Simulation summary

Task: estimate the DFT (r2SCAN) result for rubidium lead trichloride in Cmcm, orthorhombic.
Answer: ion-clamped dielectric constant (r²SCAN) 3.35

Q: What does hybrid DFT (HSE06) give for NaNbBr3Cl5 in P1?
A: The calculated bandgap is 2.33 eV.

Q: What does hybrid DFT (HSE06) give for LiW$_{2}$N$_{4}$H$_{3}$ in P3m1, trigonal?
A: The calculated minimum direct band gap is 1.79 eV.

Task: estimate the DFT (r2SCAN) result for WCdAs$_{2}$ in P$\bar{6}$m2, hexagonal.
Answer: volume 21.2 Å³ per atom

Q: What does DFT (r2SCAN) give for KNi$_{3}$Pb$_{5}$ in P6/mmm, hexagonal?
A: The density ρ is 8.95 g cm⁻³, the ΔE vs. competing phases is 72 meV atom⁻¹, the cohesive energy (E$_{coh}$) is 3.24 eV/atom and the density of states at the Fermi level is 0.60 per eV per atom.

Task: estimate the DFT (r2SCAN) result for RhAuBi$_{2}$ in P$\bar{3}$m1, trigonal.
Answer: density ρ 12.71 g cm⁻³, ΔE vs. competing phases 54 meV atom⁻¹, cohesive energy (E$_{coh}$) 3.47 eV/atom and density of states at the Fermi level 0.57 per eV per atom

Task: estimate the DFT (r2SCAN) result for CaBr$_{2}$O$_{4}$ in Fddd, orthorhombic.
Answer: ion-clamped dielectric constant 3.89, lowest optical phonon frequency at Γ -58 1/cm and highest optical phonon frequency for q → 0 including the nonanalytic term 738 1/cm

Q: What does r²SCAN+rVV10 give for BaMg2CoH7 in P3m1?
A: The density ρ is 3.44 g cm⁻³, the cohesive energy (E$_{coh}$) is 2.81 eV/atom and the density of states at the Fermi level is 0.129 per eV per atom.

Task: estimate the r²SCAN+rVV10 result for Cs$_{6}$O$_{2}$Te in P31m, trigonal.
Answer: formation energy per atom -1.20 eV/atom

Q: What does r²SCAN+rVV10 give for KZnAs in P6$_{3}$/mmc, hexagonal (remark: without LO-TO splitting)?
A: The highest phonon wavenumber at q = 0 (without LO–TO splitting) is 245 1/cm.

Q: What does DD-r²SCANH with spin-orbit coupling give for cubic CsPbCl3 in Pm-3m?
A: The DD-r²SCANH E$_{g}$(min. direct) − E$_{g}$(fundamental) is 0.00 eV.

Q: What does DFT (r2SCAN) give for MnNiAl$_{2}$ in P4/mmm, tetragonal?
A: The volume is 12.7 Å³ per atom.